First-principles data

According to DFT (LDA), a nanosheet of 1T-titanium diselenide (P-3m1, trigonal) (2 layers) has a density of states within about 0.2 eV of the Fermi level of 0.295 states/eV per atom.
According to DFT (LDA), the (100) surface of CoAuPb4 (I422) (6.9 Å film) has a density of states within about 0.2 eV of the Fermi level of 0.615 states/eV per atom.
According to rev-vdW-DF2, IrRu (R-3m, rhombohedral) has a density of states within about 0.2 eV of the Fermi level of 0.893 states/eV per atom and a mean Fermi velocity of 7.188 10⁵ m/s.
According to DFT-PBEsol, 4H-silver(0001) (16.3 Å film) has a density of states within about 0.2 eV of the Fermi level of 0.291 states/eV per atom.
At the DFT-PBE level, NiCoGeSi(001) (P21/m, monoclinic) (11.9 Å film) shows a density of states within about 0.2 eV of the Fermi level of 0.630 states/eV per atom.
At the vdW-DF-cx level, MoTiGe2Si2 (C2, monoclinic) shows a density of states within about 0.2 eV of the Fermi level of 0.456 states/eV per atom.
At the DFT-PBEsol level, NiRuSi4(101) (P4/mmm, tetragonal) (9.5 Å film) shows a density of states within about 0.2 eV of the Fermi level of 0.521 states/eV per atom.
At the r2SCAN+rVV10 level, a (100) film of WRuO4 (about 10 Å thick ({110} on the underlying tetragonal axes)) shows a density of states within about 0.2 eV of the Fermi level of 0.589 states/eV per atom.
At the vdW-DF-cx level, the (001) surface of MoSi2-type Au2Al (I4/mmm) (4.4 Å film) (remark: doubtful) shows a density of states within about 0.2 eV of the Fermi level of 0.364 states/eV per atom.
According to DFT-PBE, a (11-20) slab of Ta2CS (about 8 Å thick (on the ordered crystal's own axes), with B for the outermost C) has a density of states within about 0.2 eV of the Fermi level of 0.577 states/eV per atom.
According to DFT (LDA), CoLaSi (P4/nmm, tetragonal) has a density of states within about 0.2 eV of the Fermi level of 0.541 states/eV per atom, a spin polarisation near the Fermi level of 30.46 % and a largest spin moment on one atom of 0.327 μB.
According to rev-vdW-DF2, CuRuBC(010) (Amm2, orthorhombic) (5.3 Å film) has a density of states within about 0.2 eV of the Fermi level of 0.762 states/eV per atom.